Computed values

LDA run on Ga5NP4 (R3m), point defect V_P^{0} (site 3 of 4), 30-atom simulation cell (remark: doubtful) finished: net spin magnetic moment per cell = 0.000 μB, maximum site-projected spin moment = 0.000 μB
r2SCAN+D3(BJ) run on WMoSe4 (P-6m2), neutral Se-on-W antisite, 24-atom cell (remark: doubtful) finished: net spin magnetic moment per cell = 0.126 μB, maximum site-projected spin moment = 0.089 μB
rVV10 run on WMoSTe3 (P3m1), point defect V_Te^{0} (site 3 of 3), 24-atom simulation cell (remark: doubtful: the moment doesn't fit the electron count, so bands are partly filled on this k-mesh) finished: net spin magnetic moment per cell = 1.554 μB, maximum site-projected spin moment = 0.345 μB
r2SCAN run on CSiO4 (I4_1md), point defect As_O (1-fold site), on 1 of 16 sublattice sites finished: net spin magnetic moment per cell = 1 μB, maximum site-projected spin moment = 0.287 μB
PBEsol run on Ga4Al2N3P3 (P3m1), point defect S_P (site 1 of 3), on 1 of 9 sublattice sites (remark: doubtful) finished: net spin magnetic moment per cell = 0.002 μB, maximum site-projected spin moment = 0.000 μB
HSE06 run on Sb2SeTe2, point defect Bi_Se in a sheet, biaxial ε∥ = +1.2%, doping level 1 in 7 (remark: doubtful) finished: net spin magnetic moment per cell = 1 μB
optB88-vdW run on TiSi2C3 (I-4m2), point defect V_Ti^{0}, 54-atom simulation cell (remark: doubtful: the moment doesn't fit the electron count, so bands are partly filled on this k-mesh) finished: net spin magnetic moment per cell = 0.957 μB, maximum site-projected spin moment = 0.173 μB
PBEsol run on zinc blende gallium nitride (F-43m), point defect V_Ga^{0}, 32-atom simulation cell finished: net spin magnetic moment per cell = 3 μB, maximum site-projected spin moment = 0.228 μB
PBE run on MnHfO3 (R3c), point defect Cu_i^{0}, 40-atom simulation cell finished: net spin magnetic moment per cell = 1 μB, maximum site-projected spin moment = 4.630 μB
PW91 run on B1 cesium chloride, point defect Te_Cl, on 1 of 16 sublattice sites finished: net spin magnetic moment per cell = 1 μB, maximum site-projected spin moment = 0.422 μB
MS2 run on SrCu2O2 (Fddd), point defect N_O, on 1 of 12 sublattice sites finished: net spin magnetic moment per cell = 1 μB, maximum site-projected spin moment = 0.164 μB
PBEsol run on MoCo2 (Fd-3m), point defect Pt_Co, on 1 of 16 sublattice sites (remark: doubtful) finished: net spin magnetic moment per cell = 7.854 μB
r2SCAN run on La5YO9 (Cm), point defect P_O (site 1 of 9), on 1 of 18 sublattice sites finished: net spin magnetic moment per cell = 1 μB, maximum site-projected spin moment = 0.470 μB
PBEsol run on Ba2ZnGe2O7 (P-421m), Al substituting for Ge, 1 in 4 finished: net spin magnetic moment per cell = 0.999 μB, maximum site-projected spin moment = 0.157 μB
PBE run on Na2PS3 (C2/m), point defect P_i^{0}, 36-atom simulation cell finished: net spin magnetic moment per cell = 1 μB, maximum site-projected spin moment = 0.247 μB
r2SCAN run on In2Al2AsSb3 (Pmm2), point defect Ti_In (next to 2 As and 2 Sb), on 1 of 8 sublattice sites finished: net spin magnetic moment per cell = 1 μB, maximum site-projected spin moment = 0.877 μB
PBE run on BaGeF6 (R-3m), B substituting for Ge, under +1.6% of biaxial strain in the (0001) plane, 1 in 4 finished: net spin magnetic moment per cell = 1 μB, maximum site-projected spin moment = 0.283 μB
PBE run on calcite-type aluminum orthoborate (R-3c), point defect Si_Al, on 1 of 8 sublattice sites finished: net spin magnetic moment per cell = 0.998 μB, maximum site-projected spin moment = 0.365 μB
r2SCAN run on MgZn3S4 (P3m1), As substituting for S (site 2 of 4), 6.25% As (remark: doubtful: the moment doesn't fit the electron count, so bands are partly filled on this k-mesh) finished: net spin magnetic moment per cell = 0.779 μB, maximum site-projected spin moment = 0.223 μB
r2SCAN run on LuSi2NbO8 (I-4m2), point defect Ga_Si (site 2 of 2), on 1 of 6 sublattice sites (remark: doubtful) finished: net spin magnetic moment per cell = 0.411 μB, maximum site-projected spin moment = 0.040 μB
PBEsol run on yttrium orthoaluminate (YAlO3) (R32), point defect N_O (next to 2 Al and 2 Y), doped with 4.17% nitrogen finished: net spin magnetic moment per cell = 1 μB, maximum site-projected spin moment = 0.523 μB
PBEsol run on SiGe5N8 (Cc), point defect C_N (site 6 of 8), on 1 of 16 sublattice sites finished: net spin magnetic moment per cell = 1 μB, maximum site-projected spin moment = 0.432 μB
PBEsol run on TaNbO5 (Pm), point defect N_O (site 3 of 5), doped with 20% nitrogen (remark: doubtful: the moment doesn't fit the electron count, so bands are partly filled on this k-mesh) finished: net spin magnetic moment per cell = 0.786 μB, maximum site-projected spin moment = 0.405 μB
PBE0 run on potassium niobate (KNbO3) (Amm2), point defect V_K^{0}, 30-atom simulation cell (remark: doubtful) finished: net spin magnetic moment per cell = 0.002 μB, maximum site-projected spin moment = 0.001 μB